Calculated properties

Compound; Symmetry; System; Functional; Result
FeGeSi; Fmmm; +1.5% (001) biaxial strain; GGA-PBEsol; "longest distance from Ge to its first shell of neighbours 3.063 Å; strain normal to the (001) plane -0.807 %"
Ge6STe5; P1; +0.5% biaxial strain in the (001) plane; GGA-PBEsol; longest distance from Ge to its first shell of neighbours 3.205 Å
Pt5Ni3Ge2Si6; Pm; +2.25% uniaxial strain along [100]; GGA-PBE; "longest distance from Ge to its first shell of neighbours 2.860 Å; mean transverse strain -0.713 %"
Si₂GeO₆; C2; uniaxial [010] strain of -1%; GGA-PBE; longest distance from Ge to its first shell of neighbours 1.747 Å
Ge₂BiSbTe₅; Cm; -2.25% (001) biaxial strain; r²SCAN; "longest distance from Ge to its first shell of neighbours 3.381 Å; strain normal to the (001) plane 1.441 %"
TaNi3GeSi3; Pm; -0.75% biaxial strain in the (001) plane; GGA-PBEsol; "longest distance from Ge to its first shell of neighbours 2.879 Å; strain normal to the (001) plane 0.793 %"
Si₃GeSn₂; Imm2; +0.5% (001) biaxial strain; GGA-PBEsol; "longest distance from Ge to its first shell of neighbours 2.612 Å; strain normal to the (001) plane -0.441 %"
Ti₂NbGe₆; C222; -; r²SCAN; longest distance from Ge to its first shell of neighbours 2.900 Å
CoNiGeSi; P2₁; -1.5% (100) biaxial strain; GGA-PBE; "longest distance from Ge to its first shell of neighbours 2.907 Å; strain normal to the (100) plane 1.637 %"
ordered Ge₀.₂₅Si₀.₇₅O₂; Immm; -1.5% (001) biaxial strain; GGA-PBEsol; "longest distance from Ge to its first shell of neighbours 1.888 Å; strain normal to the (001) plane 0.467 %"
Co3Al2GeO8; Imm2; -1.5% uniaxial strain along [100]; GGA-PBEsol; "longest distance from Ge to its first shell of neighbours 1.845 Å; mean transverse strain 0.405 %"
ordered PtGe₀.₂₅Si₀.₇₅; Pm; uniaxial [100] strain of -2%; GGA-PBEsol; "longest distance from Ge to its first shell of neighbours 2.892 Å; mean transverse strain 0.687 %"
ordered Ge₀.₃Si₀.₇; Cm; -2% (100) biaxial strain; GGA-PBE; "longest distance from Ge to its first shell of neighbours 2.436 Å; strain normal to the (100) plane 1.047 %"
PtNiGe₂; P2₁/m; -1% (001) biaxial strain; GGA-PBE; "longest distance from Ge to its first shell of neighbours 2.834 Å; strain normal to the (001) plane 1.157 %"
W₂MoGeSi₅; Cm; uniaxial [001] strain of -3%; GGA-PBE; "longest distance from Ge to its first shell of neighbours 2.669 Å; mean transverse strain 0.637 %"
ordered Si₁.₅Ge₀.₅C; Imm2; -4.5% (001) biaxial strain; GGA-PBEsol; "longest distance from Ge to its first shell of neighbours 2.368 Å; strain normal to the (001) plane 3.412 %"
GeSi₄C; Imm2; uniaxial [001] strain of +1%; LDA; "longest distance from Ge to its first shell of neighbours 2.328 Å; mean transverse strain -0.290 %"
HfMn₃Fe₃SiGe₅; P2; +0.8% (100) biaxial strain; GGA-PBEsol; "longest distance from Ge to its first shell of neighbours 3.152 Å; strain normal to the (100) plane -0.440 %"
W₃GeSi₅; Fmm2; +3% (001) biaxial strain; GGA-PBEsol; "longest distance from Ge to its first shell of neighbours 2.721 Å; strain normal to the (001) plane -0.988 %"
W4GeSi7; Pm; -0.8% biaxial strain in the (001) plane; GGA-PBE; "longest distance from Ge to its first shell of neighbours 2.686 Å; strain normal to the (001) plane 0.304 %"
GeSi2N4; Pm; -1.6% uniaxial strain along [001]; GGA-PBEsol; "longest distance from Ge to its first shell of neighbours 1.830 Å; mean transverse strain 0.481 %"
ordered PdGe₀.₂₅Si₀.₇₅; Pm; +2.4% (001) biaxial strain; GGA-PBEsol; "longest distance from Ge to its first shell of neighbours 2.905 Å; strain normal to the (001) plane -2.351 %"
ordered Ge₁.₅Si₁.₅N₄; Imm2; -; GGA-PBE; longest distance from Ge to its first shell of neighbours 2.014 Å
ordered Si₀.₁₂₅Ge₀.₈₇₅; Amm2; uniaxial [010] strain of +2%; GGA-PBE; longest distance from Ge to its first shell of neighbours 2.520 Å